Q: What does r²SCAN+rVV10 give for the band of the Si-N stretch of NH2 bonded to Si (mixed with the motion of the slab's own bonds; the higher in wavenumber of 2 such; 3 modes per cell) at the reacting site after the step Ru(dmbd)(CO)3 → Ru(dmbd)(CO)2* + CO (dmbd = 2,3-dimethylbutadiene) on β-Si3N4(0001) covered with NH2 (6.0 nm⁻²) and NH (6.0 nm⁻²) (1.5 nm² cell) (remark: not checked against measurements; the product may have lower forms)?
A: The infrared intensity (per cell, field normal to the surface) is 62 km/mol.

Q: What does BEEF-vdW on rev-vdW-DF2 geometries give for an ordered monolayer of the silanetriol C10H7F17O3Si (O-H* + R-Si(OH)3 → O-Si(OH)2R* + H2O, R = 1H,1H,2H,2H-perfluorodecyl) on hydroxylated monoclinic HfO2(001), with 7.6 bridging OH per nm² (remark: not checked against measurements; the silanes aren't cross-linked; a small difference, which magnifies errors)?
A: The reaction energy per added molecule (on going from 2.53 to 3.79 per nm², negative if favourable) is -1.6 eV.

Q: What does B3LYP-D4/C-PCM give for the fourth transition state in the aqueous cleavage of the Si-N bond of Si(NHSiH3)F2-NHSiH3 (a cluster model of silicon nitride) by HF2⁻ (3 further explicit waters, etchant at 1 mol/L, associative path; at this point: Si-N breaks and H transfer)?
A: The Si-N distance (bond to the leaving group) is 2.663 Å and the magnitude of the imaginary frequency is 111 cm-1.

Q: What does DFT-r2SCAN give for an Y_Zr-Y_Hf pair in ordered Hf0.5Zr0.5O2 (space group Pc, #7) (an ordered alloy, in its lowest form at each charge) (remark: the pair may not be bound; not checked against measurements)?
A: The relaxation volume (charge -2, Fermi level at the valence band top) is 14.7 Å³, the relaxation volume (charge -2, Fermi level at the conduction band bottom) is 10.6 Å³, the slope of the formation energy with tensile biaxial strain in the (001) plane (charge -2, Fermi level at the valence band top) is -243 meV/% and the slope of the formation energy with tensile strain under uniaxial stress along [100] (charge -2, Fermi level at the valence band top) is -22 meV/%.

Q: What does HISS give for a C_i-Al_Si pair in diamond cubic silicon (space group Fd-3m, #227) (net spin 0 μB at charge +1 and 1 μB at charge 0, in a metastable form at charge +1) (remark: the same atoms are lower as another defect; one charge would lose its carrier to a band; this method missed its lab check)?
A: The transition level above valence band (+1/0) is -0.10 eV and the transition level below conduction band (+1/0) is 1.53 eV.

Task: estimate the DFT-r2SCAN result for an O atom (bonded to 4 Ga; to 3 Ga without the defect; 2.28 Å from the defect) at an O vacancy holding two H (charge +2; as one H on metal and a hydroxyl; the missing O was bonded to 3 Ga; nearest metals Ga at 1.9 Å, Ga at 2.0 Å, Ga at 2.4 Å, In at 3.3 Å and Ga at 3.3 Å) in amorphous In-Ga oxide (In:Ga = 1:1) (remark: such values missed their lab check; a learned potential made the glass).
Answer: quadrupole coupling C_Q of ¹⁷O 2.70 MHz and field-gradient asymmetry η 0.43

Q: What does PBEsol ΔSCF on HSE06 geometries give for an added N atom (bonded to 1 N at 1.25 Å and 2 Ga at 1.88 to 1.92 Å; 1.1 Å into the amorphous InGa3Zn2O8 from the interface) at an O vacancy with 2 N in place of 2 O beside it (charge +6; 0.5 Å into the amorphous InGa3Zn2O8 from the interface) in a stack of amorphous HfO2 on amorphous InGa3Zn2O8 (remark: atoms' shifts narrowly missed their lab check; one small model of the interface; includes a wider rearrangement of the stack; an unsure alignment; atoms move off their sites; the defect has rebonded away from its first site; a final state kept from drawing electrons into an empty level)?
A: The core-level N 1s binding energy (from the valence band maximum of amorphous InGa3Zn2O8, calibrated to one measured line) is 398.32 eV.

Q: What does r²SCAN on HSE06 geometries give for Ir on Al's site in wurtzite AlN (space group P63mc) (charge 0, spin 1, about C3v symmetry, nucleus: Al with 4 N at 1.88 to 1.91 Å, 3.21 Å from the atom with the most spin, mean of 3 alike) (remark: the isotropic part lacks core polarization)?
A: The isotropic ²⁷Al hyperfine coupling a is 6.52 MHz and the axial ²⁷Al hyperfine coupling b (A∥ = a + 2b) is 0.59 MHz.